At the r2SCAN level, a Zn atom occupying an Al lattice site (Zn<sub>Al</sub>) (site 2 of 2) in Al<sub>2</sub>B<sub>4</sub>N<sub>5</sub>As (R3, #146) (1/8 substitution) shows a total magnetic moment per cell of 1 Bohr magnetons and a largest atomic spin magnetic moment of 0.138 Bohr magnetons. According to PBEsol+D3(BJ), the O_{N} defect (next to 2 Al and 2 Ga) in InGaAl2N4 (Amm2, #38) (1 in 32) (remark: doubtful: it includes the strain energy of another functional's geometry) has a substitution energy of -1.05 eV. At the r2SCAN+D3(BJ)-ATM level, a neutral O vacancy in Rb5NaO2Te (P4/mmm) (36-atom cell, from the pure elements) shows a defect formation enthalpy ΔH<sub>f</sub> of 3.09 eV. According to vdW-DF-C09, a Sn atom occupying a vanadium lattice site (Sn<sub>V</sub>) in ScVO<sub>4</sub> (Cmcm, #63) (1/6 substitution) has a total magnetic moment per cell of 1 Bohr magnetons and a largest atomic spin magnetic moment of 0.328 Bohr magnetons. At the r2SCAN level, antimony substituting for germanium (SbGe) in Li2ZnGeS4 (Pc) (1 in 4) shows a total magnetic moment per cell of 1 Bohr magnetons and a largest atomic spin magnetic moment of 0.177 Bohr magnetons. At the HSE06 level, a (010)-oriented Fr<sub>4</sub>RbBr<sub>5</sub> surface (Immm, #71) (14.5-Å-thick slab) shows a specific surface energy of 0.07 J m⁻². According to r2SCAN, a Se atom occupying a Te lattice site (Se<sub>Te</sub>) (4-fold site) in sylvanite (AuAgTe<sub>4</sub>) (12.5% Se doping) has a unit-cell parameter a of 8.938 Å, a b lattice parameter of 4.580 Å, a lattice parameter c of 10.11 Å, a ⟨d<sub>NN</sub>⟩ (dopant site, 4-fold coordination) of 2.848 Å and a per-atom volume change ΔV/V<sub>0</sub> of -2.377 %. According to HSEsol, Ag<sub>8</sub>CuSn<sub>2</sub> (C2/m, #12) has a calculated E<sub>gap</sub> of 0.00 eV. According to PBEsol, a neutral Ge monovacancy (V<sub>Ge</sub>) (4-fold site) in NiNbGe<sub>2</sub> (P4/nmm, #129) (periodic cell with 32 atoms) has an electronic density of states near the Fermi level (within about 0.4 eV) of 0.629 states/eV per atom and a largest atomic spin magnetic moment of 0.000 Bohr magnetons. At the LDA level, the (001) surface of MnB (Cmcm) (17.6 Å film) (remark: doubtful: it includes the strain energy of another functional's geometry) shows a specific surface energy of 3.75 J m⁻². According to PBEsol, a Se atom occupying an O lattice site (Se<sub>O</sub>) (site 1 of 3) in MnZn<sub>2</sub>O<sub>3</sub> (Cc, #9) (1/18 substitution) (remark: doubtful: it relaxed to a cell whose proportions differ from the given one's by over 8%) has a total magnetic moment per cell of 0.074 Bohr magnetons and a largest atomic spin magnetic moment of 3.932 Bohr magnetons. According to vdW-DF2, the (001) surface of Zr6NO2 (Pnnm) (14.6 Å film) (remark: doubtful: it includes the strain energy of another functional's geometry) has a specific surface energy of 1.53 J m⁻². According to HSE06, a (100)-oriented Au<sub>8</sub>In surface (C2/m, #12) (12.9-Å-thick slab) (remark: doubtful) has an electronic density of states near the Fermi level (within about 0.2 eV) of 0.263 states/eV per atom. At the TASK level, Sc<sub>2</sub>WBiO<sub>8</sub> (Cmmm, #65) shows an electronic density of states near the Fermi level (within about 0.4 eV) of 0.109 states/eV per atom. At the PBEsol level, a neutral Ir monovacancy (V<sub>Ir</sub>) (next to 4 Fe and 8 Ir) in FeIr<sub>2</sub> (C2/c, #15) (Fe-rich limit, 48-atom supercell) shows a defect formation enthalpy ΔH<sub>f</sub> of 1.89 eV. At the HSE12s level, KNa<sub>2</sub>P (Fm-3m, #225) shows a calculated E<sub>gap</sub> of 1.68 eV.